Simulation summary

At the r2SCAN level, hexagonal TaRuCo (P63/mmc, no. 194) shows a lattice constant a of 4.223 Å and a c-axis lattice parameter of 5.284 Å.
At the r2SCAN level, Zn_Nb (site 3 of 3) in orthorhombic Nb5Si3 (Fmmm, no. 69) (1/20 substitution) shows a lattice constant a of 9.327 Å, a b of 9.299 Å, a c-axis lattice parameter of 11.88 Å, an average distance from the dopant site to its 11 nearest neighbors of 2.890 Å and a lattice volume change on a per-atom basis of -0.033 %.
At the r2SCAN level, a monoclinic Pb4SSeTe2(010) slab (C2/m, no. 12) (6.6 Å thick film) shows a conduction band minimum below the vacuum level of 4.29 eV.
According to PBEsol, a rhombohedral MgLu2TiO6(11-20) slab (R-3, no. 148) (10.9 Å thick film) has a VBM depth below vacuum of 6.11 eV.
According to r2SCAN+rVV10, neutral V_Si (site 4 of 5) in hexagonal GeSi5 (P-6m2, no. 187) (48-atom supercell, Ge-rich conditions) (remark: doubtful: the cell, or its vacuum, may be too small for this result) has a formation energy E_f of 2.98 eV.
At the r2SCAN level, the (001) surface of Ni5Cu4 (I4/mmm) (7.0 Å film) shows a specific surface energy of 2.14 J m⁻².
According to r2SCAN, triclinic Cd4ZnSe4S (P1, no. 1) has a ΔHf of -0.78 eV/atom.
According to PET-OMAD-S (machine-learned potential), Al_Zn (site 3 of 3) in orthorhombic Ba2PdZn4Ge3 (C222, no. 21) (1/12 substitution) has an energy of substitution of -0.37 eV.
At the HSE06 level, Au_Cu (site 2 of 2) in kesterite-type Cu2ZnSnS4 (1/8 substitution) shows a calculated highest occupied to lowest unoccupied eigenvalue gap of 1.233 eV.
According to HSE06, a monoclinic Gd2Ge2O7(110) slab (C2/m, no. 12) (16.6 Å thick film) has a total magnetic moment per atom of 1.27 Bohr magnetons per atom.
According to r2SCAN+SOC, an orthorhombic BaPtAl2(001) slab (Cmcm, no. 63) (7.3 Å thick film) (remark: doubtful) has an electronic DOS in a window of about ±0.2 eV centered on the Fermi energy of 0.662 states/eV per atom.
According to PBEsol, hexagonal Ba3Mg3Cu2Au (P-6, no. 174) has an electronic DOS in a window of about ±0.4 eV centered on the Fermi energy of 0.675 states/eV per atom and a ΔH_mix relative to BaMgAu (P-62m) and BaMgCu (P-62m) of 1.852 meV atom⁻¹.